a-InGaZnO₄, O atom (bonded to 1 In, 1 Ga and 1 Zn; 2.85 Å from the defect) at an O vacancy holding two H (charge +2; as one H on metal and a hydroxyl; the missing O was bonded to 2 In, 1 Ga and 1 Zn; nearest metals In at 2.0 Å, Zn at 2.1 Å, Ga at 2.3 Å, In at 2.8 Å and Zn at 3.2 Å) by HSE06 on r2SCAN geometries (remark: such values missed their lab check; a learned potential made the glass) → ¹⁷O quadrupolar coupling constant C_Q 5.14 MHz